DFT results

Q: What does DFT (r2SCAN) give for Hf₁₁CaRb₂N₁₆ (space group No. 10)?
A: The cell volume per atom is 14 Å³ per atom.

Q: What does DFT (r2SCAN) give for Ga₂Ni₄Lu (space group No. 136)?
A: The cell volume per atom is 14 Å³ per atom.